Calculated properties

Formula & Symmetry & Functional & Result \\
\hline
orthorhombic Ba2Sr3Mg3 & Immm, No. 71 & DFT (r2SCAN) & C11 23.8 GPa; C12 8.6 GPa; C13 12.6 GPa; C22 30.4 GPa; C23 2.7 GPa; C33 28.8 GPa \\
rhombohedral Ba3AgSbO6 & R-3c, No. 167 & DFT (r2SCAN) & C11 150 GPa; C12 73.7 GPa; C13 54.4 GPa; C33 188 GPa; C44 29.5 GPa; C14 -7.9 GPa \\
triclinic Ag2Te2Se & P-1, No. 2 & r2SCAN+rVV10 & C11 39.2 GPa; C12 28.3 GPa; C13 21.6 GPa; C22 75.4 GPa; C23 37.2 GPa; C33 48.6 GPa \\
rhombohedral LaMgPdCu & R3m, No. 160 & DFT (r2SCAN) & C11 108 GPa; C12 53.0 GPa; C13 45.5 GPa; C33 89.9 GPa; C44 23.4 GPa; C14 -3.7 GPa \\
monoclinic BaCa4Se5 & C2/m, No. 12 & r2SCAN+rVV10 & C44 29.2 GPa; C55 35.6 GPa; C66 43.0 GPa; C15 -4.7 GPa; C25 -8.6 GPa; C35 11.6 GPa \\
Ba2RhPt & R3m & r2SCAN+rVV10 & C11 88.6 GPa; C12 47.8 GPa; C13 3.1 GPa; C33 20.3 GPa; C44 0.1 GPa; C14 0.5 GPa \\
monoclinic Zn2GaAl3 & C2/m, No. 12 & DFT (r2SCAN) & C44 20.9 GPa; C55 23.3 GPa; C66 22.5 GPa; C15 -8.4 GPa; C25 1.5 GPa; C35 2.1 GPa \\
monoclinic TiV2O6 & Cm, No. 8 & r2SCAN+U & C46 -13.4 GPa \\